Calculated properties

Crystal; Symmetry; System; Theory; Surface energy [J/m²]
ScTaC2; R-3m; (10-14) surface; r²SCAN+rVV10; 1.90